## MgZn7Se8 (space group F-43m), Ca atom occupying a Zn lattice site, ordered alloy, Wyckoff position 4b, coordinated by 4 Se at an average distance of 2.47 Å
DD-RSH-CAM results
Ca–Se nearest-neighbour bond length for charge +2: 2.77 Å
off-center displacement of Ca (charge state +2): 1.89 Å
Ca–Se nearest-neighbour bond length for charge 0: 2.73 Å
off-center displacement of Ca (charge state 0): 0.02 Å